1. diamond cubic Si (Fd-3m), Cr on Si's site, charge -1, spin 3/2, about C3v symmetry, nucleus: Si with 3 Si at 2.32 to 2.36 Å and 1 Cr at 2.43 Å, 2.43 Å from the atom with the most spin, mean of 3 alike: DD-PBE0 on HSE06 geometries (remark: the isotropic part lacks core polarization) isotropic hyperfine constant a(²⁹Si) 51.8 MHz, anisotropic part b of the silicon-29 hyperfine interaction (where A∥ = a + 2b) 4.01 MHz
2. 4H-SiC (P63mc, hexagonal), complex of a fluorine-for-carbon substitution and a boron-for-carbon substitution, 4H polytype, charge +1, spin 1/2, on the quasi-cubic site of C and the quasi-cubic site of C, about C1 symmetry, nucleus: Si with 4 C at 1.87 to 1.90 Å, 3.12 Å from the atom with the most spin: HSE06 (remark: this charge is never the stable one; the isotropic part lacks core polarization) isotropic hyperfine constant a(²⁹Si) -93.0 MHz, anisotropic part b of the silicon-29 hyperfine interaction (where A∥ = a + 2b) -1.16 MHz
3. low quartz (SiO2), complex of hydrogen at an interstitial site and a gallium-for-silicon substitution, charge +1, spin 1/2, about C1 symmetry, nucleus: Si with 4 O at 1.60 to 1.64 Å, 3.86 Å from the atom with the most spin: r2SCAN on HSE06 geometries (remark: HSE06, which gave the structure, may spread the hole too far; the isotropic part lacks core polarization) isotropic hyperfine constant a(²⁹Si) 6.53 MHz, anisotropic part b of the silicon-29 hyperfine interaction (where A∥ = a + 2b) -0.42 MHz
4. beta-Si3N4 (P63/m), Al on Si's site next to C on Si's site, charge 0, spin 1/2, about C1 symmetry, nucleus: Si with 4 N at 1.71 to 1.75 Å, 3.32 Å from the atom with the most spin: DD-PBE0 on HSE06 geometries (remark: the isotropic part lacks core polarization) isotropic hyperfine constant a(²⁹Si) 5.90 MHz, anisotropic part b of the silicon-29 hyperfine interaction (where A∥ = a + 2b) -0.64 MHz